## Sr2AuN in R3m
r2SCAN meta-GGA results
lattice constant a: 3.871 Å
lattice constant c: 22.43 Å
density: 6.611 g/cm³
mean distance to the nearest neighbour: 2.775 Å
shortest distance between two atoms: 2.611 Å

## ScSe in P6_3/mmc, neutral B interstitial, 36-atom supercell
GGA-PBEsol results
density of states within about 0.4 eV of the Fermi level: 0.660 states/eV per atom